Q: What does a learned potential, harmonic, on a structure that the potential relaxed and DFT didn't give for OsZr5 (space group C2/m)?
A: The lowest zone-center optical phonon frequency (MLIP, imaginary shown as negative) is 77 1/cm, the ML-potential frequency of the top Gamma-point phonon excluding the LO shift is 213 1/cm, the lowest phonon frequency at cell-doubling wavevectors from a machine-learning potential (negative if imaginary) is 45 1/cm, the most negative phonon frequency (MLIP, 0 if no imaginary modes) is 0 1/cm, the highest phonon frequency from a machine-learned interatomic potential is 219 1/cm and the mean phonon frequency ⟨ω⟩ (MLIP) is 136 1/cm.

Task: estimate the a learned potential, harmonic, on a structure that the potential relaxed and DFT didn't result for NbBe7O9F (space group P2).
Answer: lowest zone-center optical phonon frequency (MLIP, imaginary shown as negative) 71 1/cm, ML-potential frequency of the top Gamma-point phonon excluding the LO shift 1082 1/cm, lowest phonon frequency at cell-doubling wavevectors from a machine-learning potential (negative if imaginary) 40 1/cm, most negative phonon frequency (MLIP, 0 if no imaginary modes) 0 1/cm, highest phonon frequency from a machine-learned interatomic potential 1137 1/cm and mean phonon frequency ⟨ω⟩ (MLIP) 576 1/cm

Q: What does a learned potential, harmonic, on a structure that the potential relaxed and DFT didn't give for SrS3O10 (space group P1)?
A: The lowest zone-center optical phonon frequency (MLIP, imaginary shown as negative) is 66 1/cm, the ML-potential frequency of the top Gamma-point phonon excluding the LO shift is 1452 1/cm, the lowest phonon frequency at cell-doubling wavevectors from a machine-learning potential (negative if imaginary) is 4 1/cm, the most negative phonon frequency (MLIP, 0 if no imaginary modes) is 0 1/cm, the highest phonon frequency from a machine-learned interatomic potential is 1475 1/cm and the mean phonon frequency ⟨ω⟩ (MLIP) is 530 1/cm.

Q: What does a learned potential, harmonic, on a structure that the potential relaxed and DFT didn't give for SnRuHf (space group P-62m) (element: Sn)?
A: The lowest zone-center optical phonon frequency (MLIP, imaginary shown as negative) is 84 1/cm, the ML-potential frequency of the top Gamma-point phonon excluding the LO shift is 229 1/cm, the lowest phonon frequency at cell-doubling wavevectors from a machine-learning potential (negative if imaginary) is 56 1/cm, the most negative phonon frequency (MLIP, 0 if no imaginary modes) is 0 1/cm, the highest phonon frequency from a machine-learned interatomic potential is 239 1/cm and the mean phonon frequency ⟨ω⟩ (MLIP) is 145 1/cm.

Task: estimate the a learned potential, harmonic, on a structure that the potential relaxed and DFT didn't result for Co2NaP2 (space group I4/mmm).
Answer: lowest zone-center optical phonon frequency (MLIP, imaginary shown as negative) 149 1/cm, ML-potential frequency of the top Gamma-point phonon excluding the LO shift 387 1/cm, lowest phonon frequency at cell-doubling wavevectors from a machine-learning potential (negative if imaginary) 42 1/cm, most negative phonon frequency (MLIP, 0 if no imaginary modes) 0 1/cm, highest phonon frequency from a machine-learned interatomic potential 400 1/cm and mean phonon frequency ⟨ω⟩ (MLIP) 246 1/cm

Q: What does PET-OMAD, harmonic (on a structure that the potential relaxed and DFT didn't) give for AgLi3Te2 (space group P-4m2) (element: Ag)?
A: The lowest zone-center optical phonon frequency (MLIP, imaginary shown as negative) is 43 1/cm, the ML-potential frequency of the top Gamma-point phonon excluding the LO shift is 345 1/cm, the lowest phonon frequency at cell-doubling wavevectors from a machine-learning potential (negative if imaginary) is 19 1/cm, the most negative phonon frequency (MLIP, 0 if no imaginary modes) is 0 1/cm, the highest phonon frequency from a machine-learned interatomic potential is 346 1/cm and the mean phonon frequency ⟨ω⟩ (MLIP) is 174 1/cm.

Q: What does a learned potential, harmonic, on a structure that the potential relaxed and DFT didn't give for AgLuTe2 (space group P-42_1m)?
A: The lowest zone-center optical phonon frequency (MLIP, imaginary shown as negative) is 38 1/cm, the ML-potential frequency of the top Gamma-point phonon excluding the LO shift is 154 1/cm, the lowest phonon frequency at cell-doubling wavevectors from a machine-learning potential (negative if imaginary) is 35 1/cm, the most negative phonon frequency (MLIP, 0 if no imaginary modes) is 0 1/cm, the highest phonon frequency from a machine-learned interatomic potential is 167 1/cm and the mean phonon frequency ⟨ω⟩ (MLIP) is 96 1/cm.

Q: What does a learned potential, harmonic, on a structure that the potential relaxed and DFT didn't give for BiCaBaH (space group P-6m2) (element: Ba)?
A: The lowest zone-center optical phonon frequency (MLIP, imaginary shown as negative) is 56 1/cm, the ML-potential frequency of the top Gamma-point phonon excluding the LO shift is 795 1/cm, the lowest phonon frequency at cell-doubling wavevectors from a machine-learning potential (negative if imaginary) is 37 1/cm, the most negative phonon frequency (MLIP, 0 if no imaginary modes) is 0 1/cm, the highest phonon frequency from a machine-learned interatomic potential is 942 1/cm and the mean phonon frequency ⟨ω⟩ (MLIP) is 246 1/cm.

Task: estimate the a learned potential, harmonic, on a structure that the potential relaxed and DFT didn't result for PtSrSb (space group I4_1md).
Answer: lowest zone-center optical phonon frequency (MLIP, imaginary shown as negative) 60 1/cm, ML-potential frequency of the top Gamma-point phonon excluding the LO shift 201 1/cm, lowest phonon frequency at cell-doubling wavevectors from a machine-learning potential (negative if imaginary) 34 1/cm, most negative phonon frequency (MLIP, 0 if no imaginary modes) 0 1/cm, highest phonon frequency from a machine-learned interatomic potential 206 1/cm and mean phonon frequency ⟨ω⟩ (MLIP) 110 1/cm

Task: estimate the a learned potential, harmonic, on a structure that the potential relaxed and DFT didn't result for PtTl2Br4 (space group P4/mmm).
Answer: lowest zone-center optical phonon frequency (MLIP, imaginary shown as negative) 40 1/cm, ML-potential frequency of the top Gamma-point phonon excluding the LO shift 234 1/cm, lowest phonon frequency at cell-doubling wavevectors from a machine-learning potential (negative if imaginary) 17 1/cm, most negative phonon frequency (MLIP, 0 if no imaginary modes) 0 1/cm, highest phonon frequency from a machine-learned interatomic potential 239 1/cm and mean phonon frequency ⟨ω⟩ (MLIP) 96 1/cm

Q: What does a learned potential, harmonic, on a structure that the potential relaxed and DFT didn't give for CaBi2Br2 (space group R-3m)?
A: The lowest zone-center optical phonon frequency (MLIP, imaginary shown as negative) is 18 1/cm, the ML-potential frequency of the top Gamma-point phonon excluding the LO shift is 230 1/cm, the lowest phonon frequency at cell-doubling wavevectors from a machine-learning potential (negative if imaginary) is 10 1/cm, the most negative phonon frequency (MLIP, 0 if no imaginary modes) is 0 1/cm, the highest phonon frequency from a machine-learned interatomic potential is 247 1/cm and the mean phonon frequency ⟨ω⟩ (MLIP) is 104 1/cm.

Task: estimate the a learned potential, harmonic, on a structure that the potential relaxed and DFT didn't result for LiBF4 (space group Cmcm).
Answer: lowest zone-center optical phonon frequency (MLIP, imaginary shown as negative) 50 1/cm, ML-potential frequency of the top Gamma-point phonon excluding the LO shift 1141 1/cm, lowest phonon frequency at cell-doubling wavevectors from a machine-learning potential (negative if imaginary) 46 1/cm, highest phonon frequency from a machine-learned interatomic potential 1259 1/cm, mean phonon frequency ⟨ω⟩ (MLIP) 449 1/cm and upper-to-lower edge frequency ratio of the lowest phonon band gap (machine-learning potential, 1 if no gap) 1.14

Task: estimate the PET-OMAD, harmonic (on a structure that the potential relaxed and DFT didn't) result for Na2CuSb (space group Cmcm) (element: Cu).
Answer: lowest zone-center optical phonon frequency (MLIP, imaginary shown as negative) 69 1/cm, ML-potential frequency of the top Gamma-point phonon excluding the LO shift 252 1/cm, lowest phonon frequency at cell-doubling wavevectors from a machine-learning potential (negative if imaginary) 37 1/cm, most negative phonon frequency (MLIP, 0 if no imaginary modes) 0 1/cm, highest phonon frequency from a machine-learned interatomic potential 254 1/cm and mean phonon frequency ⟨ω⟩ (MLIP) 122 1/cm

Q: What does PET-MAD, harmonic (on a structure that the potential relaxed and DFT didn't) give for VCrB4 (space group R-3m)?
A: The lowest zone-center optical phonon frequency (MLIP, imaginary shown as negative) is 155 1/cm, the ML-potential frequency of the top Gamma-point phonon excluding the LO shift is 964 1/cm, the lowest phonon frequency at cell-doubling wavevectors from a machine-learning potential (negative if imaginary) is 81 1/cm, the most negative phonon frequency (MLIP, 0 if no imaginary modes) is 0 1/cm, the highest phonon frequency from a machine-learned interatomic potential is 1002 1/cm and the mean phonon frequency ⟨ω⟩ (MLIP) is 521 1/cm.

Q: What does a learned potential, harmonic, on a structure that the potential relaxed and DFT didn't give for Al3Ga3Ca4O12Te (space group P-43n)?
A: The lowest zone-center optical phonon frequency (MLIP, imaginary shown as negative) is 40 1/cm, the ML-potential frequency of the top Gamma-point phonon excluding the LO shift is 905 1/cm, the lowest phonon frequency at cell-doubling wavevectors from a machine-learning potential (negative if imaginary) is 24 1/cm, the most negative phonon frequency (MLIP, 0 if no imaginary modes) is 0 1/cm, the highest phonon frequency from a machine-learned interatomic potential is 905 1/cm and the mean phonon frequency ⟨ω⟩ (MLIP) is 385 1/cm.

Task: estimate the a learned potential, harmonic, on a structure that the potential relaxed and DFT didn't result for Sn2Mg2Sr (space group P4/nmm) (element: Sr).
Answer: lowest zone-center optical phonon frequency (MLIP, imaginary shown as negative) -25 1/cm, ML-potential frequency of the top Gamma-point phonon excluding the LO shift 297 1/cm, lowest phonon frequency at cell-doubling wavevectors from a machine-learning potential (negative if imaginary) -30 1/cm, most negative phonon frequency (MLIP, 0 if no imaginary modes) -30 1/cm and highest phonon frequency from a machine-learned interatomic potential 298 1/cm

Task: estimate the PET-MAD, harmonic, on a structure that the potential relaxed and DFT didn't result for NaRh2As2 (space group I4/mmm) (element: Na).
Answer: lowest zone-center optical phonon frequency (MLIP, imaginary shown as negative) 108 1/cm, ML-potential frequency of the top Gamma-point phonon excluding the LO shift 254 1/cm, lowest phonon frequency at cell-doubling wavevectors from a machine-learning potential (negative if imaginary) 13 1/cm, most negative phonon frequency (MLIP, 0 if no imaginary modes) 0 1/cm, highest phonon frequency from a machine-learned interatomic potential 263 1/cm and mean phonon frequency ⟨ω⟩ (MLIP) 156 1/cm

Q: What does a learned potential, harmonic, on a structure that the potential relaxed and DFT didn't give for Tl2P2S6 (space group Immm) (element: Tl)?
A: The lowest zone-center optical phonon frequency (MLIP, imaginary shown as negative) is 28 1/cm, the ML-potential frequency of the top Gamma-point phonon excluding the LO shift is 655 1/cm, the lowest phonon frequency at cell-doubling wavevectors from a machine-learning potential (negative if imaginary) is 23 1/cm, the most negative phonon frequency (MLIP, 0 if no imaginary modes) is 0 1/cm, the highest phonon frequency from a machine-learned interatomic potential is 679 1/cm and the mean phonon frequency ⟨ω⟩ (MLIP) is 232 1/cm.

Task: estimate the a learned potential, harmonic, on a structure that the potential relaxed and DFT didn't result for LaNaO2 (space group R-3m).
Answer: lowest zone-center optical phonon frequency (MLIP, imaginary shown as negative) 104 1/cm, ML-potential frequency of the top Gamma-point phonon excluding the LO shift 435 1/cm, lowest phonon frequency at cell-doubling wavevectors from a machine-learning potential (negative if imaginary) 36 1/cm, most negative phonon frequency (MLIP, 0 if no imaginary modes) 0 1/cm, highest phonon frequency from a machine-learned interatomic potential 538 1/cm and mean phonon frequency ⟨ω⟩ (MLIP) 236 1/cm

Q: What does a learned potential, harmonic, on a structure that the potential relaxed and DFT didn't give for RuTcTaSb (space group P4/nmm) (element: Sb)?
A: The lowest zone-center optical phonon frequency (MLIP, imaginary shown as negative) is -74 1/cm, the ML-potential frequency of the top Gamma-point phonon excluding the LO shift is 237 1/cm, the lowest phonon frequency at cell-doubling wavevectors from a machine-learning potential (negative if imaginary) is -100 1/cm, the most negative phonon frequency (MLIP, 0 if no imaginary modes) is -112 1/cm and the highest phonon frequency from a machine-learned interatomic potential is 241 1/cm.

Q: What does a learned potential, harmonic, on a structure that the potential relaxed and DFT didn't give for VNa3O4 (space group P-42_1c)?
A: The lowest zone-center optical phonon frequency (MLIP, imaginary shown as negative) is -70 1/cm, the ML-potential frequency of the top Gamma-point phonon excluding the LO shift is 857 1/cm, the lowest phonon frequency at cell-doubling wavevectors from a machine-learning potential (negative if imaginary) is -48 1/cm, the most negative phonon frequency (MLIP, 0 if no imaginary modes) is -70 1/cm and the highest phonon frequency from a machine-learned interatomic potential is 913 1/cm.

Q: What does a learned potential, harmonic, on a structure that the potential relaxed and DFT didn't give for Pb3GeS4 (space group P-1)?
A: The lowest zone-center optical phonon frequency (MLIP, imaginary shown as negative) is 40 1/cm, the ML-potential frequency of the top Gamma-point phonon excluding the LO shift is 291 1/cm, the lowest phonon frequency at cell-doubling wavevectors from a machine-learning potential (negative if imaginary) is 27 1/cm, the most negative phonon frequency (MLIP, 0 if no imaginary modes) is 0 1/cm, the highest phonon frequency from a machine-learned interatomic potential is 297 1/cm and the mean phonon frequency ⟨ω⟩ (MLIP) is 143 1/cm.

Task: estimate the a learned potential, harmonic, on a structure that the potential relaxed and DFT didn't result for Sr3AsI3 (space group Pm-3m) (element: Sr).
Answer: lowest zone-center optical phonon frequency (MLIP, imaginary shown as negative) 8 1/cm, ML-potential frequency of the top Gamma-point phonon excluding the LO shift 144 1/cm, lowest phonon frequency at cell-doubling wavevectors from a machine-learning potential (negative if imaginary) -17 1/cm, most negative phonon frequency (MLIP, 0 if no imaginary modes) -17 1/cm and highest phonon frequency from a machine-learned interatomic potential 176 1/cm

Q: What does a learned potential, harmonic, on a structure that the potential relaxed and DFT didn't give for Pb7Ca2F18 (space group P4_2/mnm)?
A: The lowest zone-center optical phonon frequency (MLIP, imaginary shown as negative) is 40 1/cm, the ML-potential frequency of the top Gamma-point phonon excluding the LO shift is 369 1/cm, the lowest phonon frequency at cell-doubling wavevectors from a machine-learning potential (negative if imaginary) is 26 1/cm, the most negative phonon frequency (MLIP, 0 if no imaginary modes) is 0 1/cm, the highest phonon frequency from a machine-learned interatomic potential is 382 1/cm and the mean phonon frequency ⟨ω⟩ (MLIP) is 177 1/cm.